Simulation summary

Calculations on an O atom (bonded to 2 In and 2 Ga at 1.89 to 2.42 Å) in amorphous InGaZnO_x (In/Ga/Zn molar ratio 2/3/1) (defect-free, quenched sample 5) with HSE06 on r²SCAN geometries (remark: such values missed their lab check; a learned potential made the glass) yield an electric quadrupole coupling constant C_Q of the O-17 nucleus of -3.75 MHz.
Calculations on an O atom (bonded to 1 In and 3 Zn at 1.95 to 2.17 Å) in indium zinc oxide (amorphous, 1 In per 2 Zn) (defect-free, quenched sample 7) with HSE06 on r²SCAN geometries (remark: such values missed their lab check; a learned potential made the glass) yield an electric quadrupole coupling constant C_Q of the O-17 nucleus of -2.02 MHz.